DFT results

- CaMgTi4O8 in Amm2: TPSS density of states within about 0.4 eV of the Fermi energy 0.417 states/eV per atom, spin polarization near E$_{F}$ 11.58 %, maximum spin magnetic moment on a single atom 0.193 μ_B